DFT results

## MnRhIr4 [C2/m]
DFT (r2SCAN) results
free-carrier plasma frequency: 3.31 eV
square root of the mean-square Fermi velocity: 2.59 ×10⁵ m/s
product of electrical resistivity ρ and carrier mean free path λ: 13.0 ×10⁻¹⁶ Ω m²
minimum unscreened plasma frequency: 3.04 eV
maximum plasma frequency: 3.65 eV
best-axis ρλ: 11.2 ×10⁻¹⁶ Ω m²

## Pt5SiAs [P4/mmm]
DFT (r2SCAN) results
free-carrier plasma frequency: 3.63 eV
square root of the mean-square Fermi velocity: 3.71 ×10⁵ m/s
product of electrical resistivity ρ and carrier mean free path λ: 15.3 ×10⁻¹⁶ Ω m²
minimum unscreened plasma frequency: 3.17 eV
maximum plasma frequency: 3.84 eV
best-axis ρλ: 14.5 ×10⁻¹⁶ Ω m²

## YMg5Pt2 [Immm]
DFT (r2SCAN) results
free-carrier plasma frequency: 5.04 eV
square root of the mean-square Fermi velocity: 6.60 ×10⁵ m/s
product of electrical resistivity ρ and carrier mean free path λ: 13.8 ×10⁻¹⁶ Ω m²
minimum unscreened plasma frequency: 4.68 eV
maximum plasma frequency: 5.38 eV
best-axis ρλ: 11.4 ×10⁻¹⁶ Ω m²

## YAuZn [Pnma]
DFT (r2SCAN) results
free-carrier plasma frequency: 3.98 eV
square root of the mean-square Fermi velocity: 4.43 ×10⁵ m/s
product of electrical resistivity ρ and carrier mean free path λ: 15.0 ×10⁻¹⁶ Ω m²
minimum unscreened plasma frequency: 3.24 eV
maximum plasma frequency: 4.56 eV
best-axis ρλ: 11.8 ×10⁻¹⁶ Ω m²